crystal	symmetry	case	method	remark	result	experiment
Ca2 Ge1 Rh1 Sn1	C2/m	(0 1 0) slab, 6.6 Å film	HSE06	-	density of states within about 0.2 eV of the Fermi level 0.467 states/eV per atom	-
lanthanum palladium gallium arsenide La$_2$Pd$_4$GaAs$_3$	P$\bar{4}$m2	Ga$_{La}^{0}$ center, 30-atom cell	PBEsol	-	density of states within about 0.4 eV of the Fermi level 0.499 states/eV per atom	-
Cr3Pd7	C2/m	(010) surface, 7.7 Å film	r2SCAN+rVV10	not the ground state	work function 4.69 eV	-
2H-tantalum disulphide	P6$_3$/mmc	Hf$_{Ta}$ center, 12.5% Hf	SCAN+rVV10	doubtful: the cells may differ in a second way, such as a distortion that only some of them made, so their differences needn't come from the stated change	density of states within about 0.4 eV of the Fermi level 0.521 states/eV per atom	-
C1 Sb1 Ti6	R$\bar{3}$	Pb$_{Sb}$ center, 1 in 4	r2SCAN	-	density of states within about 0.4 eV of the Fermi level 0.727 states/eV per atom	-
YSc2GaO	Cmcm	-	TASK	-	density of states within about 0.4 eV of the Fermi level 0.638 states/eV per atom	-
ScAgTiS4	Imma	Sb substituting for Ti, 1 in 4	HSE06	doubtful: a missing or small moment may come from starting with too little spin, or none	theoretical gap between filled and empty levels 0.000 eV; net spin moment of the cell 0.000 μB; largest spin moment on one atom 0.000 μB	-
YSc2In3Te6	C2/m	-	HSE06	doubtful: so small a gap may close between the k-points	theoretical band gap 0.05 eV	-
In3S	R-3m	-	N12	-	density of states within about 0.4 eV of the Fermi level 0.376 states/eV per atom	-
Pd-Al compound Pd$_3$Al	P4/mbm	H$_{i}^{0}$ center, 32-atom cell, Al-rich	LDA	-	formation energy -0.64 eV	-
magnesium cadmium zinc telluride MgCdZn$_2$Te$_4$	Amm2	Hg$_{Zn}$ center, 1 in 8	HSE06	doubtful: it includes the strain energy of another functional's geometry	substitution energy 0.66 eV	-
chalcopyrite copper indium selenide	I$\bar{4}$2d	Mg$_{In}$ center, 1 in 8	r2SCAN+rVV10	-	theoretical widest gap near the Fermi level 0.206 eV; theoretical gap between filled and empty levels 0.000 eV	undoped CuInSe2 (chalcopyrite, I-42d): band gap 1.04 eV (300 K)
indium gallium arsenide In$_5$Ga$_2$As$_7$	Cm	Sn$_{Ga}$ center (site 1 of 2), 1 in 6	mBEEF	-	theoretical gap between filled and empty levels 0.000 eV	-
TiNbNi	Ima2	(010) surface, 12.1 Å film	optB88-vdW	doubtful: it includes the strain energy of another functional's geometry	surface energy 2.51 J/m²	-
ordered Si$_{0.5}$Ge$_{0.25}$Sn$_{0.25}$	Imm2	Bi$_{Sn}$ center, 1 in 8	MS-B86bl	-	density of states within about 0.4 eV of the Fermi level 0.169 states/eV per atom	-
H1 K1 O1	P2$_1$/c	(0 1 0) slab, 9.8 Å film	HSEsol	-	electron affinity 0.74 eV	-